{"compound": "tetragonal ScTiO", "space_group": "P4/nmm", "method": "OFR2", "E_f [eV per atom]": -2.03}
{"compound": "hexagonal TiRh3", "space_group": "P63/mmc", "method": "HSE06", "remark": "doubtful: it includes the strain energy of another functional's geometry", "E_f [eV per atom]": -0.77}
{"compound": "tetragonal BaInAl", "space_group": "I4/mmm", "method": "PET-OMAD-S (machine-learned potential)", "E_f [eV per atom]": -0.26}
{"compound": "orthorhombic Sc4As3S", "space_group": "Cmmm", "method": "PBEsol", "E_f [eV per atom]": -1.59}
{"compound": "monoclinic Sc4NbTe4", "space_group": "C2/m", "method": "HSE06", "E_f [eV per atom]": -0.99}
{"compound": "tetragonal ordered Cd0.8Zn0.2S", "space_group": "I-4m2", "method": "r²SCAN", "E_f [eV per atom]": -0.85}
{"compound": "MgPt2Al", "space_group": "I4/mmm", "method": "PBEsol", "E_f [eV per atom]": -0.92}
{"compound": "AlInTe2", "space_group": "I222", "method": "PBEsol", "E_f [eV per atom]": -0.19}
{"compound": "orthorhombic HfSnO4", "space_group": "Pmn21", "method": "PBEsol", "E_f [eV per atom]": -2.47}
{"compound": "HfAu2", "space_group": "I4/mmm", "method": "TPSS", "remark": "doubtful: it includes the strain energy of another functional's geometry", "E_f [eV per atom]": -0.57}
{"compound": "Cu2TeBr6", "space_group": "R-3", "method": "PBEsol+D3(BJ)", "E_f [eV per atom]": -0.53}
{"compound": "trigonal Hf2PtS4Se2", "space_group": "P3m1", "method": "SCAN", "remark": "doubtful: it includes the strain energy of another functional's geometry", "E_f [eV per atom]": -1.33}
{"compound": "hexagonal TiNbAlN", "space_group": "P-6m2", "method": "r²SCAN", "E_f [eV per atom]": -1.08}
{"compound": "TaZrCN", "space_group": "Pmm2", "method": "LDA", "E_f [eV per atom]": -1.29}
{"compound": "tetragonal BaZr2As2", "space_group": "I4/mmm", "method": "HSE06", "E_f [eV per atom]": -1.06}
{"compound": "tetragonal Ni6Ga4MgAl", "space_group": "I4/mmm", "method": "PBEsol", "E_f [eV per atom]": -0.43}